Task: estimate the PET-OMat-S (machine-learned potential) result for the (101) surface of Nb4WSi3 [I4/mcm] (6.7 Å film).
Answer: surface energy 2.26 J/m²

Task: estimate the HSE06 result for the (11-20) face of Cu2PdSc4Mg [No. 166] (4.7 Å slab).
Answer: work function 3.55 eV

Task: estimate the optB88-vdW result for a Se-for-N substitution in Ba3NF3 [No. 11] (sublattice concentration 1/4) (remark: doubtful: it includes the strain energy of another functional's geometry).
Answer: substitution energy -0.58 eV

Task: estimate the PET-OMat-S (machine-learned potential) result for a Zn-for-Cu substitution in AlGaCu4TiSc [No. 123] (sublattice concentration 1/16).
Answer: substitution energy 0.30 eV

Q: What does PBEsol give for the (110) surface of chalcopyrite AgGaS2 [I-42d] (4.0 Å film)?
A: The ionization potential is 6.29 eV.

Q: What does HSEsol give for the (100) face of Sn4Ir [No. 125] (6.3 Å slab)?
A: The work function is 4.30 eV.

Q: What does PET-OMAD-S (machine-learned potential) give for AlZr6N [No. 148]?
A: The shear modulus (Hill average) is 41.70 GPa, the Young's modulus (Hill average) is 110.7 GPa, the elastic constant C11 is 167.4 GPa, the elastic constant C12 is 77.70 GPa, the elastic constant C13 is 70.04 GPa and the elastic constant C33 is 189.7 GPa.

Task: estimate the r2SCAN+rVV10 result for the (11-20) face of Ni2ZrLaGe2 [No. 164] (4.2 Å slab).
Answer: work function 3.66 eV

Q: What does r2SCAN-L give for a Ga-for-Si substitution in Al3Fe2Si [No. 227] (sublattice concentration 1/4)?
A: The substitution energy is 0.85 eV.

Q: What does HSE06 give for InScYN3 [No. 5]?
A: The computed widest gap near the Fermi level is 2.616 eV and the computed gap between filled and empty levels is 2.616 eV.

Task: estimate the r2SCAN result for a neutral As monovacancy (site 2 of 2) in ScYAs2O8 [No. 119] (36-atom supercell).
Answer: net spin moment of the cell 1 μB and largest spin moment on one atom 0.230 μB

Q: What does r2SCAN+SOC give for the (11-20) surface of CaLa2P [R-3m] (6.0 Å film)?
A: The surface energy is 0.80 J/m².